| compound | case | functional | remark | result |
|---|---|---|---|---|
| transition state of the gas-phase ligand exchange Mo(CH2CHCH2)Cp(CO)2 + AlH(CH3)2 → MoHCp(CO)2 + Al(CH2CHCH2)(CH3)2 | singlet path, step 1 of 2 | ωB97X-D3(BJ) | - | Mo–C separation for the bond that undergoes scission in the reaction 2.37 angstrom; bond order (Mayer) of the Mo–C bond broken on going from reactants to products 1.37; Al–H separation for the bond that undergoes scission in the reaction 1.61 angstrom; bond order (Mayer) of the Al–H bond broken on going from reactants to products 0.65; r(Mo–H) for the bond made in the reaction 2.33 angstrom; Mayer bond order for the molybdenum–hydrogen bond established in the course of the reaction 0.24 |
| interstitial Cl in amorphous In-Ga-Zn oxide (In:Ga:Zn = 4:1:1) | at a site where it rests at charge -1 as a chloride ion, with Cl bonded to Zn at 2.33 Å, Zn at 2.52 Å, In at 2.64 Å, Fermi level at the conduction band minimum, against ½Cl2 | r²SCAN | a learned potential made the glass; not checked against measurements; one site in one model; includes a lasting rearrangement of the glass | formation energy in charge state -1 -0.92 eV |
| gaseous CoH(PF3)4 | - | ωB97X-D3(BJ) | - | electric dipole moment 0.28 D |
| amorphous GeS2 | reaction Ge-S + H2 → Ge-H + H-S of one molecule with one Ge-S bond, at one 2.14 Å bond picked for a low product, with the attacked Ge bonded to 3 S, and the leaving S to 2 Ge at an angle of 104° to the bond | rev-vdW-DF2 on r2SCAN+rVV10 geometries | not checked against measurements; a learned potential made the glass | energy of the molecular precursor state relative to the gas-phase molecule plus the empty glass -0.11 eV |